Computed values

When manganese on the cobalt site (Mn_Co) in RuCoCu₂ in P4/mmm, no. 123 (1 in 9) is calculated with HSE, the density of states within about 0.4 eV of the Fermi level is 0.471 states/eV per atom, the spin polarisation near the Fermi level is 3.64 %, the net spin moment of the cell is 22.57 μB and the largest spin moment on one atom is 4.015 μB. When gallium on the tin site (Ga_Sn) in ordered LiSn₀.₅Ge₀.₅S₂ in Cm, no. 8 (1 in 4) is calculated with HSE (remark: doubtful: it includes the strain energy of another functional's geometry), the substitution energy is 0.74 eV.